Calculated properties

bcc Mo Σ19 (116)[1-10] symmetric tilt grain boundary containing Rh, Γ = 1/0.61 atoms/nm²
functional: RPBE
remark: the same calculation in r2SCAN missed its lab check
segregation energy at the most stable site, relative to a substitutional site in bulk Mo (negative = favorable segregation): -1.52 eV

Fe at the coincidence interface of Mo(110) with Ti-terminated TiN(111), one solute atom per 0.98 nm², matched at 14:13 surface cells, rotated by 0.8°, TiN strained by 0.2% and -2.7%
functional: DFT (r2SCAN)
remark: not checked against measurements; an idealized interface, with no sites tried inside the TiN
segregation energy at the most stable site, relative to a substitutional site in bulk Mo (negative = favorable segregation): -0.14 eV

interfacial Ag in the Mo(110)/Si3N4(0001) coincidence interface (beta polymorph of Si3N4), Γ = 1/1.05 atoms/nm², 15:2 interface supercell, twisted by 19.5°, Si3N4 lattice strained 3.6% and 1.5%
functional: DFT (r2SCAN)
remark: not checked against measurements; an idealized interface, with no sites tried inside the Si3N4
segregation energy at the most stable site, relative to a substitutional site in bulk Mo (negative = favorable segregation): -1.33 eV